LDA gives α-PbO$_2$-structured TiO$_2$ with 4 Sc_Ti and 4 Sb_Ti substitutions in 8 formula units (energetically preferred among sampled configurations, mechanically free) (remark: the same calculation in r2SCAN+rVV10 missed its lab check; these methods wrongly put other TiO2 phases below rutile; the α-PbO2-type cell's phonons weren't tested) an energy relative to the rutile phase of -15.4 meV per formula unit. PBEsol gives brookite TiO$_2$ with 1 Pb substituting for Ti and 1 O vacancy per 8 formula units (energetically preferred among sampled configurations, mechanically free) (remark: the same calculation in r2SCAN+rVV10 missed its lab check; the rutile cell is partly reconstructed; the brookite cell is partly reconstructed; these methods wrongly put other TiO2 phases below rutile; the brookite cell's phonons weren't tested) an energy relative to the rutile phase of -27.5 meV per formula unit. r2SCAN+rVV10 gives anatase TiO$_2$:Y,Ta (1 Y and 1 Ta at Ti sites, 8-formula-unit cell) (energetically preferred among sampled configurations, mechanically free) (remark: this method missed its lab check; these methods wrongly put other TiO2 phases below rutile) an energy relative to the rutile phase of -10.4 meV per formula unit. r2SCAN+rVV10 gives the 16-formula-unit anatase TiO$_2$ cell containing 1 Pb_Ti and 1 oxygen vacancy (V_O) (energetically preferred among sampled configurations, mechanically free) (remark: this method missed its lab check; the rutile cell is partly reconstructed; the rutile cell can't hold a distortion that may lower it; these methods wrongly put other TiO2 phases below rutile) an energy relative to the rutile phase of -5.6 meV per formula unit. PBEsol predicts that anatase TiO$_2$:In,Ta (1 In and 1 Ta at Ti sites, 8-formula-unit cell) (energetically preferred among sampled configurations, mechanically free) (remark: the same calculation in r2SCAN+rVV10 missed its lab check; these methods wrongly put other TiO2 phases below rutile) has an energy relative to the rutile phase of -37.1 meV per formula unit. HSE06 on r2SCAN+rVV10 geometries gives the 8-formula-unit anatase TiO$_2$ supercell with 6 Zr substituted for Ti (disorder modeled by one quasirandom supercell at zero stress) (remark: the same calculation in r2SCAN+rVV10 missed its lab check; these methods wrongly put other TiO2 phases below rutile) an energy relative to the rutile phase of -91.0 meV per formula unit. LDA predicts that anatase TiO2 with 1 B for Ti and 1 interstitial H in 8 formula units (lowest arrangement found, stress-free) (remark: the same calculation in r2SCAN+rVV10 missed its lab check; these methods wrongly put other TiO2 phases below rutile) has an energy relative to the rutile phase of 11.6 meV per formula unit. HSE06 on r2SCAN+rVV10 geometries predicts that TiO$_2$ in the α-PbO$_2$ structure with 1 Ti replaced by Zr in a cell of 8 formula units (unstressed) (remark: the same calculation in r2SCAN+rVV10 missed its lab check; these methods wrongly put other TiO2 phases below rutile; the α-PbO2-type cell's phonons weren't tested) has an energy relative to the rutile phase of -25.0 meV per formula unit.